Simulation summary

## cubic Ta<sub>2</sub>Co<sub>6</sub>B(111) (Fm-3m, no. 225), 12.7-Å-thick slab
DFT (PBEsol) results
net spin moment: 0.16 Bohr magnetons per atom

## Br$_{6}$Cs$_{2}$U (No. 225), (111) facet, 19.1 Å thick layer
DFT (PBEsol) results
net spin moment: 0.22 Bohr magnetons per atom

## tetragonal MnCu<sub>3</sub>Al<sub>4</sub>(110) (P4/mmm, no. 123), 8.2-Å-thick slab
DFT (r2SCAN) results
net spin moment: 0.41 Bohr magnetons per atom

## rhombohedral PtNiF<sub>2</sub>(11-20) (R-3m, no. 166), 4.2-Å-thick slab
hybrid DFT (HSE06) results
net spin moment: 0.57 Bohr magnetons per atom

## cubic MoMnIrSi (F-43m, no. 216)
r2SCAN+rVV10 results
remark: doubtful
net spin moment: 0.52 Bohr magnetons per atom

## CoNiCu (P4mm), (110) surface, 6.9 Å film
HISS results
net spin moment: 0.95 Bohr magnetons per atom

## hexagonal VSn<sub>2</sub> (P6<sub>2</sub>22, no. 180)
DFT (PBEsol) results
net spin moment: 0.14 Bohr magnetons per atom

## monoclinic MnFeB<sub>8</sub> (P2/m, no. 10)
TPSS results
net spin moment: 0.05 Bohr magnetons per atom

## Mn3InGaAl (Pm)
DFT (r2SCAN) results
net spin moment: 1.69 Bohr magnetons per atom

## Cs<sub>2</sub>MoOF<sub>5</sub>, slab model of the (100) surface, ~10 Å thick ({110} of the parent cubic lattice)
SOGGA results
net spin moment: 0.11 Bohr magnetons per atom

## monoclinic OsRuFe<sub>2</sub>P<sub>4</sub> (Pm, no. 6)
DFT (PBEsol) results
net spin moment: 0.02 Bohr magnetons per atom

## hexagonal WCo<sub>5</sub>(10-10) (P-62m, no. 189), 7.5-Å-thick slab
GAM results
net spin moment: 1.10 Bohr magnetons per atom

## IrCo3Ni (Cm)
HSEsol results
net spin moment: 1.51 Bohr magnetons per atom

## BaCuCoF6 (C2)
DFT (PBEsol) results
net spin moment: 0.44 Bohr magnetons per atom

## monoclinic Hf<sub>3</sub>VS<sub>2</sub>Se<sub>6</sub> (Cm, no. 8)
rVV10 results
net spin moment: 0.09 Bohr magnetons per atom

## Fe<sub>3</sub>Ir, slab model of the (100) surface, ~8 Å slab cut parallel to {0001} of the hexagonal parent structure, with Co occupying the outermost Fe sites
hybrid DFT (HSE06) results
remark: doubtful
net spin moment: 2.14 Bohr magnetons per atom

## InMnI3 (C2/m), (001) surface, 10.6 Å film
optB88-vdW results
remark: not the ground state
net spin moment: 1.00 Bohr magnetons per atom

## TiMnRuSn (F-43m), (110) surface, 4.3 Å film
MVS results
remark: doubtful
net spin moment: 0.73 Bohr magnetons per atom

## tetragonal TiPd<sub>3</sub>Zn<sub>2</sub>(110) (P4/mmm, no. 123), 8.1-Å-thick slab
DFT (PBEsol) results
net spin moment: 0.00 Bohr magnetons per atom

## beta-RbCrCl<sub>3</sub>(100), 6.0-Å-thick slab
PBEsol+SOC results
remark: not the ground state
net spin moment: 0.80 Bohr magnetons per atom

## orthorhombic TaCo<sub>6</sub>Al<sub>5</sub>(010) (Cmmm, no. 65), 12.2-Å-thick slab
hybrid DFT (HSE06) results
net spin moment: 0.41 Bohr magnetons per atom

## tetragonal Rh<sub>4</sub>Ni<sub>3</sub>Ge(100) (I4/mmm, no. 139), 3.8-Å-thick slab
DFT (PBEsol) results
net spin moment: 0.61 Bohr magnetons per atom

## hexagonal LiPrGe (P-62m, no. 189)
r2SCAN+SOC results
net spin moment: 0.67 Bohr magnetons per atom

## α-Sr<sub>2</sub>VO<sub>4</sub>(100) (I4/mmm, no. 139), 9.4-Å-thick slab
DFT (PBEsol) results
net spin moment: 0.12 Bohr magnetons per atom

## rhombohedral ZnReF<sub>6</sub>(11-20) (R-3, no. 148), 12.9-Å-thick slab
HISS results
net spin moment: 0.38 Bohr magnetons per atom

## CdMn2Br6 (C2/m), sheet, 1 layer
r2SCAN+rVV10 results
net spin moment: 1.11 Bohr magnetons per atom

## CrSeBr (P3m1), sheet, 2 layers
rVV10+SOC results
net spin moment: 1.00 Bohr magnetons per atom

## tetragonal CoPd<sub>3</sub>Ni<sub>4</sub>(100) (I4/mmm, no. 139), 3.7-Å-thick slab
DFT (r2SCAN) results
net spin moment: 0.82 Bohr magnetons per atom

## orthorhombic RuCo<sub>2</sub>Ni<sub>2</sub>Al<sub>5</sub> (Amm2, no. 38)
r2SCAN+rVV10 results
net spin moment: 0.15 Bohr magnetons per atom

## orthorhombic Ru<sub>2</sub>Co<sub>2</sub>NiAl<sub>5</sub> (Amm2, no. 38)
hybrid DFT (HSE06) results
net spin moment: 0.07 Bohr magnetons per atom

## perovskite CaCrO<sub>3</sub>
hybrid DFT (HSE06) results
remark: not the ground state
net spin moment: 0.40 Bohr magnetons per atom

## cubic CrMnRuAs (F-43m, no. 216)
hybrid DFT (HSE06) results
remark: doubtful
net spin moment: 0.45 Bohr magnetons per atom